Calculated properties

Task: estimate the r2SCAN result for LaNi6Ga6 (Immm).
Answer: mean Bader charge (La) 1.38 e, mean Bader charge (Ni) -0.34 e and mean Bader charge (Ga) 0.11 e